Crystal	Space group	Theory	Result
Nd$_2$Os$_3$Si$_9$Sr	#42	r2SCAN	energy of formation -0.6 eV/atom
KMgS$_2$SeY	#160	r2SCAN	shear modulus 24 GPa; Young's modulus 62 GPa